Simulation summary

At the CCSD(T)//ωB97X-D3(BJ) level, electron-impact ion-pair formation from gas-phase Ga(SH) giving Ga⁺ + SH⁻ (remark: not checked against measurements) shows an E_th (thermochemical, 0 K) of 7.26 eV.
According to transition-state theory on r2SCAN+rVV10, tetrakis(dimethylamido)hafnium adsorbed on a full inhibitor layer of bis(dimethylamino)dimethylsilane (bound by SiMe2(NMe2)2 + H* → SiC4H12N* + C2H7N; 2.3 per nm²) on hydroxylated m-ZrO₂(-111) with 4.5 bridging OH/nm² (1.33 nm² cell, gas at 10 Pa) (remark: not checked against measurements; the reference layer relaxed to a lower form; with estimated vibrations) has a common logarithm of the fraction of sites occupied by the intact molecule at equilibrium at 250 °C, disregarding reactions of -10.6.
At the r2SCAN with a full core hole level, an O atom (neighbours In at 2.07 Å (which has 5 O), In at 2.08 Å (6 O), In at 2.09 Å (5 O)) in glassy In₂O₃ (defect-free, quenched sample 2, 1 eV broadening, energy scale calibrated to ZnO's measured peak) (remark: such values missed their lab check; a learned potential made the glass) shows an E_onset (O K-edge, σ = 0.25 Mb) of 531.43 eV, an E_centroid (O K-edge XAS, 528–548 eV) of 538.48 eV, an O K-edge XAS peak position (1st of 2 peaks) of 533.0 eV and an O K-edge absorption peak energy (2nd of 2 peaks) of 538.4 eV.
At the ωB97M-V/SMD//B3LYP-D4 with no outer waters level, C₃H₅NO₂S²⁻(aq) (singlet; ligand, in any protonation state: L-cysteinate) shows a most negative IAO atomic charge among the donor atoms of -0.82 e and an IAO partial charge of the most positively charged hydrogen atom of 0.281 e.
At the DFT (LDA) level, the perovskite modification of CaTiO₃ ((111) film at -2% biaxial strain, space group P21/c, pseudocubic axes a ≤ b ≤ c) (remark: not checked against measurements) shows an a of 3.715 Å, a unit-cell dimension b of 3.754 Å, a unit-cell dimension c of 3.754 Å, a V_f.u. of 52.29 Å³, a mean octahedron–anion–octahedron bond angle of 152.3 deg and a largest absolute difference between a cell angle and 90° of 1.9 deg.
According to transition-state theory on HSE06-D3(BJ)//r2SCAN+rVV10, the reaction Mo(CO)6 → Mo(CO)5* + CO at a full inhibitor layer of butylphosphonic acid (bound by BuPO3H2 + OH* → PC4H10O3* + H2O; 3.4 per nm²) on amorphous SiO2 with 4.1 OH per nm² (1.45 nm² cell, gas at 10 Pa) (remark: not checked against measurements; from a constrained structure, not a true saddle; one patch of a glass that a learned potential made; the slab has a lower form; with estimated vibrations) has a log10 of the forward rate constant from the adsorbed state (s⁻¹) at 250 °C of -11.7.
At the r2SCAN+rVV10 level, the reaction Be (adatom) + Ga (top layer) → Be (top layer) + Ga (adatom) (an adatom's exchange into the top layer) on GaP(110) clean surface (1.25 nm² cell) (remark: not checked against measurements) shows an energy of the products relative to the reactants of -0.76 eV.
At the r2SCAN+rVV10 level, P42/nmc tetragonal Hf₀.₅Zr₀.₅O₂, Be on 3.12% of cation sites, compensating O vacancies on 1.56% of O sites (clamped to the polar phase's (001) plane at -2% biaxial strain, in its own lowest orientation, one quasi-random Zr16Hf15BeO63 cell) shows a Be effective coordination number of 3.9, an average bond length l_av of Be of 1.659 Å, a Hf effective coordination number of 6.7, an average bond length l_av of Hf of 2.124 Å, a Zr effective coordination number of 6.7 and an average bond length l_av of Zr of 2.138 Å.
At the harmonic transition-state theory on rev-vdW-DF2 level, splitting of CH₃OH* into co-products CH₃* and OH* on the (111) face of molybdenum (remark: this method missed its lab check on barriers) shows a log10(k_f/s⁻¹) at 200 °C of 3.0, a log10(k_f/s⁻¹) at 300 °C of 4.6, a log10(k_f/s⁻¹) at 400 °C of 5.8, a log10 of the backward rate constant in site⁻¹ s⁻¹ at 300 °C and unit coverages of -9.2 and a log10 γ at 300 °C, γ = reaction probability per gas-surface collision of -3.7.
At the LAK on r2SCAN geometries level, a Ga atom (neighbours O at 1.83, 1.83, 1.84 and 1.86 Å; nearest metal In at 2.98 Å; 3.48 Å from the defect) at interstitial H (charge 0; as H on metal; nearest metals Zn at 1.6 Å, Ga at 3.5 Å, Ga at 4.1 Å, Ga at 4.2 Å and In at 4.4 Å) in amorphous InGaZnO4 of low density (4.75 g/cm³) (remark: a learned potential made the glass; the isotropic part lacks core polarization; this form is never the stable one in HSE06) shows a ⁶⁹Ga Fermi-contact hyperfine constant of -41.2 MHz, a smallest-magnitude ⁶⁹Ga A-tensor principal value of -39.0 MHz, an intermediate-magnitude principal component of the gallium-69 hyperfine interaction of -41.6 MHz and a largest-magnitude principal value of the ⁶⁹Ga hyperfine tensor of -43.0 MHz.
At the CCSD(T)//PBE0-D3(BJ) level, the gas-phase reaction W(NH2)6 → W(NH2)5 + NH2 (remark: not checked against measurements) shows a bond dissociation enthalpy, ΔH_298 of 221.8 kJ/mol.
At the PBE0-D3(BJ)//ωB97X-D3(BJ) level, the gas-phase dissociative ionization e⁻ + PhCOOH → C7H5O (SMILES O=[C]c1ccccc1) + OH⁺ + 2 e⁻ (parent molecule: benzoic acid) shows an E_th (thermochemical, 0 K) of 17.57 eV.
At the CCSD(T)//ωB97X-D3(BJ) level, dissociative electron attachment to gas-phase ZnH(OH) producing ZnH⁻ and OH (remark: not checked against measurements) shows an E_th (thermochemical, 0 K) of 3.64 eV.
According to rev-vdW-DF2, CHCHCHCHC* dissociation to CCHCHCHC* + H* at the (0001) surface of cobalt (remark: not checked against measurements) has a ΔE_rxn (species adsorbed separately) of -0.33 eV.
According to r2SCAN+rVV10, the reaction [C2H5O]* + MoCl5 → Cl* + [C2H5O]MoCl4 at a full inhibitor layer of ethanol (bound by EtOH + OH* → C2H5O* + H2O; 3.4 per nm²) on a-MoO₃ with 4.1 OH/nm² (Mo native oxide model) (1.46 nm² cell) (remark: not checked against measurements; in the adsorbed product the ligand only bridges to the surface; one patch of a glass that a learned potential made) has a reaction energy with the products still adsorbed, referenced to the separated reactants of -1.07 eV.
According to RPBE ΔSCF on r2SCAN+rVV10 geometries, an N atom (bonded to H and 2 C, and to Si of the surface) of intact adsorbed HNMe2 on CoSi₂(111) (bare, Si-Co-Si termination) (coverage 0.91 per nm²) (remark: not checked against measurements) has a core-level N 1s binding-energy shift (relative to N bonded to H and 2 C in gaseous HNMe2, after adding the adsorbate-free surface's work function) of 0.98 eV.
According to PBEsol (partly with r2SCAN force constants) + T-matrix, a S_C center in cubic diamond (C) (charge +2) (remark: not checked against measurements; from a small supercell, whose images affect the defect strongly) has a resonant frequency of phonon–defect scattering of 14 THz.
According to DFT-r2SCAN, an interstitial O2 molecule in amorphous In-Ga-Zn oxide (In:Ga:Zn = 1:3:6) (charge -1, as a superoxide ion, with O bonded to Zn at 2.11 Å, Zn at 2.13 Å, and O bonded to Zn at 2.36 Å) (remark: a learned potential made the glass) has a length of the O-O bond of 1.329 Å, a harmonic wavenumber of the highest localised defect vibration (host immobilised) of 1153 cm^-1 and a mean Bader charge on those oxygen atoms of -0.40 e.
At the r2SCAN on HSE06 geometries level, a Sn_Si center in Si₂N₂O (space group Cmc2₁) (charge -1, spin 1/2, about C1 symmetry, nucleus: Si with 1 O at 1.62 Å and 3 N at 1.72 to 1.75 Å, 3.02 Å from the atom with the most spin) (remark: this charge is never the stable one) shows a site spin magnetisation (Voronoi-cell integration) of 0.003 electrons.
According to rev-vdW-DF2//r2SCAN+rVV10, the reaction Br* + H* → HBr(g) (recombinative desorption) at neighbouring atoms of two dimers in one row (Si-Br and Si-H) on otherwise H-covered Si(001)-2×1 (2.36 nm² cell) (remark: r2SCAN+rVV10 missed its lab check on barriers) has an energy barrier of 2.71 eV, an energy barrier of the reverse surface reaction, from adsorbed products of -0.06 eV and an energetic span of the reaction path, desorption included (largest rise from any state to a later one) of 3.17 eV.
According to optB88-vdW//rev-vdW-DF2, splitting of chemisorbed WO₂I into adsorbed WOI and an oxygen adatom on Si-terminated WSi₂(112) with the tetragonal structure (remark: the same calculation in rev-vdW-DF2 missed its lab check; the saddle has no imaginary mode on a rigid slab) has an activation energy from the adsorbed reactant of 1.17 eV.
At the DFT-r2SCAN level, an O atom (bonded to 1 In, 1 Ga and 2 Zn; 3.79 Å from the defect) at interstitial H (charge -1; as a hydroxyl; nearest metals Ga at 2.4 Å, In at 2.4 Å, In at 2.7 Å, Ga at 2.9 Å and In at 2.9 Å) in amorphous 5:1:3 indium-gallium-zinc oxide (remark: not checked against measurements; a learned potential made the glass; the structure isn't a minimum in HSE06; metals trap two of the electrons, and in HSE06 such forms are almost never as stable as charge +1; includes a lasting rearrangement of the glass; without the cell's charged background, about 0.2 eV higher per unit of positive charge; with the core hole its sign may differ) shows an initial-state contribution to the O 1s binding energy shift from the average over O atoms in the defect-free film of 0.31 eV and an initial-state chemical shift of the O 1s XPS binding energy from the same atom's defect-free value of 0.04 eV.
According to LAK + Landauer transport, Sn on the Al site at the Σ3 (112)[1-10] symmetric tilt grain boundary of CsCl-type NiAl (4.98 solute atoms per nm²) (remark: the same calculation in r2SCAN missed its lab check on pure metals' clean boundaries; may not be converged) has a segregation-induced change in GB specific resistance of 0.038 fΩ m², an area-normalized resistance of 0.344 fΩ m², a mean electron reflectance of 26.4 % and a ballistic Landauer conductance per unit area of 0.7689 ×10¹⁵ S/m².
At the CCSD(T) with measured sublimation enthalpies level, the reaction 4/3 RuOF4(g) + 4/3 SiH4(g) → Ru(s) + 1/3 RuO4(g) + 4/3 SiF4(g) + 8/3 H2(g) shows a change in enthalpy on reaction, ΔH, at 298 K of -13.31 eV.
At the r2SCAN+rVV10 level, ClF on the hydroxylated (0001) face of alpha-phase Al₂O₃ bearing 15.3 bridging OH nm⁻² (coverage 0.73 per nm², intact) shows a shortest Cl(adsorbate)-O(surface) bond length of 2.13 Å, a minimum H-bond length, surface O-H···Cl (H···acceptor distance) of 2.50 Å and a largest change in d(Cl–F) from the free to the adsorbed molecule of 0.100 Å.
At the ωB97M-V//ωB97X-D3(BJ) level, the fragmentation of gas-phase Si₂HCl₅⁺ to SiHCl₂⁺ and neutral SiCl₃ (parent molecule: pentachlorodisilane) (remark: not checked against measurements) shows a dissociation energy D_0 of 1.30 eV.
At the DFT-r2SCAN level, an O atom (bonded to 2 In and 1 Ga; 2.65 Å from the defect) at an O vacancy holding one H (charge -1; as H on metal; the missing O was bonded to 4 In; nearest metals In at 2.0 Å, In at 2.1 Å, In at 2.2 Å, In at 2.8 Å and Ga at 3.3 Å) in a-In-Ga-O (cation ratio In:Ga = 1:2) (remark: such values missed their lab check; a learned potential made the glass; metals trap two of the electrons, and in HSE06 such forms are almost never as stable as charge +1) shows a ¹⁷O quadrupolar coupling constant C_Q of 4.81 MHz and an electric field gradient asymmetry parameter of 0.47.
At the rev-vdW-DF2//r2SCAN+rVV10 level, the reaction AcOH → C2H3O2* + H* (by C-H scission; AcOH = acetic acid) on bare (001) face of TiSi₂ in the C54 structure (Strukturbericht notation) (1.57 nm² cell) (remark: r2SCAN+rVV10 missed its lab check on barriers; includes a rearrangement of the surface; the slab has a lower form) shows an activation energy E_a referenced to the adsorbed state of 1.65 eV.
At the CCSD(T)//ωB97X-D3(BJ) level, the gas-phase ion-pair formation e⁻ + TeMe(NCO) → TeMe⁺ + NCO⁻ + e⁻ (remark: not checked against measurements) shows an E_th (thermochemical, 0 K) of 7.34 eV.
At the r2SCAN+rVV10 level, one Ag adatom on freestanding perfect 1H-WSe₂ monolayer with the in-plane lattice expanded by 2% biaxially (where it lands) shows a Bader charge of Ag of 0.13 e, a Hirshfeld atomic spin moment, Ag of 0.53 μB, a M_tot of 1 μB and a r_min(Ag–Se) of 2.87 Å.
At the harmonic transition-state theory on RPBE//rev-vdW-DF2 level, the reaction RuCp2* → Ru(cyclo[CCHCHCHCH])(Cp)* + H* on Al-terminated RuAl(100) (remark: the barrier may be too low, as DFT didn't follow the whole path; the reactant is unbound in this method, so this means little) shows a log10(k_f/s⁻¹) at 200 °C of -0.1, a log10(k_f/s⁻¹) at 300 °C of 2.0 and a log10(k_f/s⁻¹) at 400 °C of 3.6.
According to DFT-r2SCAN, Sc on the Al site at the coincidence interface between Al₃Sc(111) and Ta-terminated TaN(0001) in the WC structure (one antisite atom per 0.87 nm², matched at 1:4 surface cells, rotated by 0°, TaN strained by -1.6% and -1.6%) (remark: not checked against measurements; an idealized interface, with no sites tried inside the TaN) has an energy of the solute at its most stable segregation site minus that on a substitutional site in bulk Al₃Sc of 0.13 eV.